Task: estimate the r2SCAN+rVV10//rev-vdW-DF2 result for the conversion of adsorbed N2H4 and adsorbed oxygen into adsorbed NH2NH and adsorbed OH on Ru(10-11) (remark: the same calculation in rev-vdW-DF2 missed its lab check; the barrier may be too low, as DFT didn't follow the whole path).
Answer: reaction barrier referenced to the separately adsorbed reactants 0.58 eV

Task: estimate the RPBE//rev-vdW-DF2 result for the surface reaction MoO2Cl2(ads) + AlH3(ads) → AlH3Cl(ads) + MoO2Cl(ads) on Mo(110) (remark: only an estimate, as no saddle converged).
Answer: reaction barrier referenced to the separately adsorbed reactants 1.62 eV